{"compound": "CoNiSi4", "space_group": "P4/mmm", "system": "under -2% of biaxial strain in the (001) plane", "method": "PBEsol", "lattice parameter a [Å]": 3.693, "c-axis length [Å]": 5.477}
{"compound": "MgGaInO4", "space_group": "R3m", "system": "(11-20)-oriented surface, film 8.3 angstroms in thickness", "method": "optB86b-vdW", "remark": "doubtful: it includes the strain energy of another functional's geometry", "surface formation energy [J/m^2]": 1.38}